pyrochlore Lu2Ti2O7 (Fd-3m) by r2SCAN => electron self-trapping energy 0.49 eV, depth of the self-trapped electron's level 1.33 eV
m-lithium zirconium oxide by r2SCAN => electron self-trapping energy 0.36 eV, depth of the self-trapped electron's level 1.69 eV, depth of the level of an electron self-trapped on Zr 1.69 eV
cubic SnV2O7 (tin vanadium oxide) (Pa-3, #205) by r2SCAN => electron self-trapping energy 0.34 eV, depth of the self-trapped electron's level 1.02 eV, depth of the level of an electron self-trapped on V 1.02 eV
K2WO4 (C2/m) by r2SCAN => electron self-trapping energy 0.99 eV, depth of the self-trapped electron's level 2.56 eV, depth of the level of an electron self-trapped on W 2.56 eV
monoclinic Hf2TiO6 (hafnium titanium oxide) (Cc, #9) by r2SCAN => electron self-trapping energy 0.82 eV, depth of the self-trapped electron's level 1.72 eV, self-trapping energy of an electron on a metal or metalloid 0.82 eV
monoclinic Ti2Nb3O7(PO4)3 (P2/c, #13) by r2SCAN => electron self-trapping energy 0.28 eV, depth of the self-trapped electron's level 1.12 eV
monoclinic BiV3O9 (bismuth vanadium oxide) (C2/m, #12) by r2SCAN => electron self-trapping energy 0.56 eV, depth of the self-trapped electron's level 1.21 eV, depth of the level of an electron self-trapped on V 1.21 eV
orthorhombic rubidium metatitanate (Rb2TiO3) (Cmcm, #63) by r2SCAN => electron self-trapping energy 0.40 eV, depth of the self-trapped electron's level 1.28 eV, depth of the level of an electron self-trapped on Ti 1.28 eV
tetragonal Rb2CaInOF5 (I4mm, #107) by r2SCAN => electron self-trapping energy 0.95 eV, depth of the self-trapped electron's level 3.12 eV, self-trapping energy of an electron on a metal or metalloid 0.95 eV
monoclinic Tl6W2TeO18 (P21, #4) by r²SCAN+rVV10 (remark: no self-trapped carrier was found) => electron self-trapping energy 0.00 eV
inverse spinel dicadmium stannate (Imma, #74) by r2SCAN (remark: no self-trapped carrier was found) => electron self-trapping energy 0.00 eV
tetragonal divanadium pentoxide (V2O5) (P4, #75) by r²SCAN+rVV10 => electron self-trapping energy 0.11 eV, depth of the self-trapped electron's level 0.81 eV
monoclinic tungstia (WO3) (Cc, #9) by r2SCAN => electron self-trapping energy 0.30 eV, depth of the self-trapped electron's level 0.87 eV
rhombohedral Ba7SrPb6Ti2O24 (R32, #155) by r2SCAN (remark: no self-trapped carrier was found) => electron self-trapping energy 0.00 eV
orthorhombic NbVO5 (niobium vanadium oxide) (Pnma, #62) by r2SCAN => electron self-trapping energy 0.04 eV, depth of the self-trapped electron's level 0.54 eV
monoclinic Ag3Al2Si3BO12 (P21, #4) by r2SCAN (remark: no self-trapped carrier was found) => electron self-trapping energy 0.00 eV
orthorhombic NaCaSbO4 (Pbcn, #60) by r2SCAN => electron self-trapping energy 0.31 eV, depth of the self-trapped electron's level 2.14 eV
monoclinic TaSbO5 (P21/c, #14) by r2SCAN (remark: no self-trapped carrier was found) => electron self-trapping energy 0.00 eV
rhombohedral Cs2TiGeO5 (R3, #146) by r2SCAN => electron self-trapping energy 0.94 eV, depth of the self-trapped electron's level 2.18 eV, self-trapping energy of an electron on a metal or metalloid 0.94 eV
orthorhombic Cs2ZnO2 (cesium zinc oxide) (Ibam, #72) by r²SCAN+rVV10 (remark: no self-trapped carrier was found) => electron self-trapping energy 0.00 eV
BiSbClF7 (P-1) by r²SCAN+rVV10 => electron self-trapping energy 1.44 eV, depth of the self-trapped electron's level 3.24 eV, self-trapping energy of an electron on a metal or metalloid 1.44 eV
tetragonal Nb9O21(AsO4) (I-4, #82) by r2SCAN => electron self-trapping energy 0.05 eV, depth of the self-trapped electron's level 0.69 eV
rhombohedral Rb4MgW2O6F6 (R-3m, #166) by r2SCAN => electron self-trapping energy 0.82 eV, depth of the self-trapped electron's level 2.00 eV, self-trapping energy of an electron on a metal or metalloid 0.82 eV
AgTi2(PO4)3 (R-3c) by r2SCAN => electron self-trapping energy 0.67 eV, depth of the self-trapped electron's level 1.48 eV